Crystal  Symmetry  Theory  Theoretical band-gap energy [eV]
AgTeF$_{6}$  Fm$\bar{3}$m  HSEsol  0.00